Calculated properties

## silicon dioxide (space group I4/mmm, tetragonal)
DFT (r2SCAN) results
hole effective mass along the c axis: 1.1 mₑ

## RbHo2Cu3S5 (space group Cmcm, orthorhombic)
DFT (r2SCAN) results
hole effective mass along a: 0.84 mₑ
hole effective mass along the c axis: 1.4 mₑ
hole mass along the b-axis: 2.9 mₑ

## NiNb2Te2O10 (space group P-1, triclinic)
r²SCAN+U results
effective mass of holes at 4° to the a-axis: 3.6 mₑ
effective hole mass 23° away from the [01−1] direction: 10 mₑ
effective hole mass 22° away from the [1−1−1] direction: 32 mₑ

## LiCaBrCl2 (space group P21/m)
r²SCAN+rVV10 results
hole effective mass at 8 degrees from the crystallographic c direction: 3.3 mₑ
hole mass along the b-axis: 3.7 mₑ
m_h* (8° from a*): 4.5 mₑ